Task: estimate the r²SCAN+rVV10 result for a short-circuited Al(111)/wurtzite AlN(0001)/Al(111) capacitor (10 cation planes thick, fcc Al strained to fit the film, abrupt single-domain model, planes counted from the interface that the polarization points away from) (remark: not checked against measurements; an electrode reconstructed).
Answer: mean QTAIM charge of the cations in cation plane 1 2.40 e, mean QTAIM charge of the cations in cation plane 2 2.40 e, mean QTAIM charge of the cations in cation plane 3 2.40 e, mean QTAIM charge of the cations in cation plane 4 2.40 e, mean QTAIM charge of the cations in cation plane 5 2.40 e and mean QTAIM charge of the cations in cation plane 6 2.40 e

Q: What does r²SCAN+rVV10 give for a short-circuited Al(111)/wurtzite Al₀.₆₇Sc₀.₃₃N(0001)/Al(111) capacitor (8 cation planes thick, ordered alloy with zigzag chains of the rarer cation, fcc Al strained to fit the film, abrupt single-domain model, with 1/3 F added for each outermost cation at its top interface, polarized away from the top interface, planes counted from the interface that the polarization points away from) (remark: not checked against measurements; an electrode reconstructed)?
A: The mean QTAIM charge of the cations in cation plane 1 is 2.23 e, the mean QTAIM charge of the cations in cation plane 2 is 2.23 e, the mean QTAIM charge of the cations in cation plane 3 is 2.23 e, the mean QTAIM charge of the cations in cation plane 4 is 2.23 e, the mean QTAIM charge of the cations in cation plane 5 is 2.23 e and the mean QTAIM charge of the cations in cation plane 6 is 2.23 e.

Q: What does r²SCAN+rVV10 give for a shorted FeCAP made of (111)-oriented Pca21 Hf₀.₅Zr₀.₅O₂ and Ru(0001) electrodes (6 cation planes thick, ordered alloy, hcp Ru strained to fit the film, abrupt single-domain model, polarization counted from cubic fluorite, with 1 O added for each outermost cation at its top interface, polarized away from the top interface, planes counted from the interface that the polarization points away from) (remark: not checked against measurements)?
A: The mean QTAIM charge of the cations in cation plane 1 is 2.66 e, the mean QTAIM charge of the cations in cation plane 2 is 2.67 e, the mean QTAIM charge of the cations in cation plane 3 is 2.67 e, the mean QTAIM charge of the cations in cation plane 4 is 2.67 e, the mean QTAIM charge of the cations in cation plane 5 is 2.67 e and the mean QTAIM charge of the cations in cation plane 6 is 2.54 e.

Task: estimate the r²SCAN+rVV10 result for a shorted capacitor of wurtzite Al0.67Sc0.33N (0001) on Pt(111) and under Al(111) (8 cation planes thick, ordered alloy with zigzag chains of the rarer cation, fcc Pt and fcc Al strained to fit the film, abrupt single-domain model, polarized toward the top interface, planes counted from the interface that the polarization points away from) (remark: not checked against measurements).
Answer: mean QTAIM charge of the cations in cation plane 1 2.23 e, mean QTAIM charge of the cations in cation plane 2 2.23 e, mean QTAIM charge of the cations in cation plane 3 2.23 e, mean QTAIM charge of the cations in cation plane 4 2.23 e, mean QTAIM charge of the cations in cation plane 5 2.23 e and mean QTAIM charge of the cations in cation plane 6 2.23 e

Task: estimate the r²SCAN+rVV10 result for a shorted capacitor of wurtzite GaN (0001) between Ta(110) electrodes (8 cation planes thick, bcc Ta strained to fit the film, single domain, planes counted from the interface that the polarization points away from) (remark: not checked against measurements; an interface reacted).
Answer: mean QTAIM charge of the cations in cation plane 1 0.75 e, mean QTAIM charge of the cations in cation plane 2 1.61 e, mean QTAIM charge of the cations in cation plane 3 1.62 e, mean QTAIM charge of the cations in cation plane 4 1.62 e, mean QTAIM charge of the cations in cation plane 5 1.62 e and mean QTAIM charge of the cations in cation plane 6 1.61 e

Q: What does r²SCAN+rVV10 give for an MFM capacitor at 0 V (ferroelectric: Pca21 Hf₀.₅Zr₀.₅O₂ (001), both electrodes: Si-terminated CoSi₂ (001)) (8 cation planes thick, ordered alloy, fluorite-type CoSi2 strained to fit the film, abrupt single-domain model, polarization counted from cubic fluorite, with 1 O removed for each outermost cation at its top interface, polarized away from the top interface, planes counted from the interface that the polarization points away from) (remark: not checked against measurements; the electrode is strained by up to 5.1%)?
A: The mean QTAIM charge of the cations in cation plane 1 is 2.26 e, the mean QTAIM charge of the cations in cation plane 2 is 2.66 e, the mean QTAIM charge of the cations in cation plane 3 is 2.67 e, the mean QTAIM charge of the cations in cation plane 4 is 2.67 e, the mean QTAIM charge of the cations in cation plane 5 is 2.67 e and the mean QTAIM charge of the cations in cation plane 6 is 2.67 e.

Task: estimate the r²SCAN+rVV10 result for a shorted FeCAP made of (001)-oriented Pca21 Hf₀.₅Zr₀.₅O₂ and Mo(111) electrodes (8 cation planes thick, ordered alloy, bcc Mo strained to fit the film, abrupt single-domain model, polarization counted from cubic fluorite, planes counted from the interface that the polarization points away from) (remark: not checked against measurements; the electrode is strained by up to 6.3%; an electrode reconstructed).
Answer: mean QTAIM charge of the cations in cation plane 1 2.55 e, mean QTAIM charge of the cations in cation plane 2 2.67 e, mean QTAIM charge of the cations in cation plane 3 2.67 e, mean QTAIM charge of the cations in cation plane 4 2.67 e, mean QTAIM charge of the cations in cation plane 5 2.67 e and mean QTAIM charge of the cations in cation plane 6 2.67 e

Q: What does r²SCAN+rVV10 give for (0001)-oriented wurtzite AlN between short-circuited (110)-oriented MoSi₂ electrodes (8 cation planes thick, tetragonal MoSi2 strained to fit the film, abrupt single-domain model, polarized from bottom to top, with one N moved from the film's outermost layer into the electrode at the bottom interface, one per 75 Å², neutral cell, planes counted from the interface that the polarization points away from) (remark: not checked against measurements; an electrode reconstructed)?
A: The mean QTAIM charge of the cations in cation plane 1 is 2.35 e, the mean QTAIM charge of the cations in cation plane 2 is 2.40 e, the mean QTAIM charge of the cations in cation plane 3 is 2.40 e, the mean QTAIM charge of the cations in cation plane 4 is 2.40 e, the mean QTAIM charge of the cations in cation plane 5 is 2.40 e and the mean QTAIM charge of the cations in cation plane 6 is 2.40 e.